α-cristobalite SiO2(101) with 4.9 single silanols per nm², Si atom (in C3H11HfO3Si; bonded to O and 3 C) of the adsorbed product of the step Hf-O-H* + SiMe3(NMe2) → Hf-O-SiMe3* + HNMe2 (earlier: HfCl4 binds at O-H and loses Cl as HCl, then H2O replaces the grafted group's Cl with OH, releasing HCl (three times)), coverage 0.61 per nm² by r2SCAN+rVV10 (remark: the product may have lower forms) => d(Si–O) 1.66 Å, Si-C bond length (min) 1.86 Å, maximum bond distance r_max(Si–C) 1.87 Å, vertical position with respect to the top non-H surface atom prior to adsorption 2.5 Å